First-principles data

crystal, system, theory, remark, band position (harmonic approximation) [cm⁻¹], anharmonic wavenumber estimated from a Morse potential [cm⁻¹], harmonic frequency with H replaced by D [cm⁻¹]
α-cristobalite SiO2(101) with 4.9 single silanols per nm², "band of the O-H stretch of OH bonded to Si (one mode per cell) at the reacting site before the step In-O-H* + HfCl4 → In-O-HfCl3* + HCl (earlier: InMe3 binds at O-H and loses Me as CH4, then H2O replaces the grafted group's Me with OH, releasing CH4 (twice)), 1.6 nm² cell", r2SCAN+rVV10, such values missed their lab check in r2SCAN+rVV10, 3804, 3616, 2771